Computed values

Within HSE06 hybrid DFT, ZnGaAlGeN4 (space group P21) is found to have a computed smallest direct band-gap energy Eg,dir of 3.55 eV and a computed E_gap with SO coupling of 3.55 eV.
Within r2SCAN meta-GGA, Ti2ZnO (space group P63/mmc) is found to have a net spin moment of 0.00 μB/atom.
monoclinic BiAuSe2 (space group P2/m, no. 10) was studied in r2SCAN+rVV10, where its theoretical density equals 8.98 g/cm3, its formation energy ΔEcp relative to the most competing phases equals 134 meV per atom and its E_coh equals 3.10 eV per atom.
Experiment gives BaAg2GeS4 (I-42m) a density of 4.898 g/cm³ (tetragonal, calculated from X-ray cell). tetragonal BaAg2GeS4 (space group I-42m, no. 121) was studied in r2SCAN+rVV10, where its theoretical density equals 4.96 g/cm3 and its E_coh equals 4.05 eV per atom.
orthorhombic CaMgMnO4 (space group Pmc2_1, no. 26) was studied in r2SCAN+U, where its formation enthalpy equals -2.67 eV per atom.
Within DFT (PBEsol), tetragonal TiNbAl (space group I4mm, no. 107) is found to have a theoretical density of 5.62 g/cm3, a formation energy ΔEcp relative to the most competing phases of 146 meV per atom and a density of states at the Fermi level of 1.27 per eV per atom.
Within r2SCAN+U, the v_{O}^{×} defect in tetragonal Li3FeAl2O6 (space group P4_32_12, no. 96) is found to have a net moment change per monovacancy (ΔM_vac) of -2 Bohr magnetons.
Within r2SCAN+rVV10, orthorhombic Ta28AgTe4Se4 (space group Cmmm, no. 65) is found to have a V/N of 20.1 Å³ per atom.
Within r2SCAN+rVV10, tetragonal CaHg2Te (space group P4/mmm, no. 123) is found to have a V/N of 32.1 Å³ per atom.
Sr2CuRuO6 (space group P21/m) was studied in r2SCAN meta-GGA, where its formation enthalpy equals -1.88 eV per atom.
The (411) facet of cubic Ca12IrPb4 (space group Im-3m, no. 229) was studied in r2SCAN meta-GGA (remark: perhaps lowered by a distortion), where its surface energy equals 0.63 J/m².
InAlO3 (space group P63/mmc) was studied in HSE06 hybrid DFT, where its net spin moment equals 0.00 μB/atom.